- isolated slab with 6 metal-atom layers built from bulk P21/c HfO2 in the (-111) orientation, bare, doped with 2 In for Hf and 1 O vacancy per 44 Å² cell, dopants in the second cation layer: r2SCAN+rVV10 (remark: not checked against measurements) ⟨ECoN⟩ of In 5.9, mean In bond distance 2.154 Å, average q_Bader(In) 1.96 e, shortest interatomic distance d(In–In) 3.26 Å, minimum distance between In and the oxygen vacancy 2.09 Å, average change in the vectors between bonded atoms far from any dopant 0.01 Å